Within r2SCAN meta-GGA, VW3Mo6 (P21/m) is found to have a plasma frequency of 6.99 eV, a rms Fermi velocity of 7.93 ×10⁵ m/s, a resistivity times mean free path of 8.31 ×10⁻¹⁶ Ω m², a lowest plasma frequency of 6.95 eV, a highest plasma frequency of 7.04 eV and a resistivity times mean free path along best axis of 7.79 ×10⁻¹⁶ Ω m².